Q: What does r2SCAN give for ordered Rb₀.₅Na₀.₅Li₂Sb (R3̄m, no. 166)?
A: The formation energy is -0.66 eV per atom.

Task: estimate the r2SCAN result for CaSi₂ (calcium disilicide) (P6₃/mmc, no. 194).
Answer: net magnetic moment μ 0.00 Bohr magnetons per atom